Calculated properties

## InSbTe3 (space group R3m), (0001) surface
r²SCAN+rVV10 results
surface formation energy: 0.1 J m⁻²

## Sc5Se4 (space group I4/m)
DFT (r2SCAN) results
formation enthalpy: -1.5 eV per atom